Calculated properties

When F_i–Au_Si in Si (elemental silicon) (charge +1, spin 1/2, about Cs symmetry, nucleus: Si with 4 Si at 2.34 to 2.36 Å, 5.79 Å from the atom with the most spin) is calculated with r2SCAN on HSE06 geometries (remark: the isotropic part lacks core polarization), the isotropic hyperfine interaction with the ²⁹Si nucleus is -13.9 MHz and the anisotropic ²⁹Si hyperfine constant b (A∥ = a + 2b) is -2.02 MHz.
When gaseous NiF(acac) (name: (acetylacetonato)fluoronickel) is calculated with ωB97M-V without VV10//ωB97X-D3(BJ), the electric dipole moment is 5.91 D.
When (cyclopentadienyl)tris(dimethylamido)hafnium adsorbed on a full inhibitor layer of 1,2,4-triazole (bound by triazole → C2H2N3* + ½ H2; 5.4 per nm²) on bare Cu(111) (1.48 nm² cell) is calculated with r2SCAN+rVV10 (remark: not checked against measurements), the molecular ΔE_ads (negative for binding) is -1.32 eV.
We ran RPBE//r2SCAN+rVV10 on the reaction In* + 3 F* + 3 Hhfac(g) → In vacancy + In(hfac)3(g) + 3 HF(g) at a top In atom (originally bonded to 3 O and 3 F) on fluorine-terminated bixbyite-type In2O3(111) with a F surface density of 3.4 nm⁻² (1.78 nm² cell) (remark: r2SCAN+rVV10 missed its lab check on which materials etch) and found that its overall reaction energy per atom removed is 3.00 eV.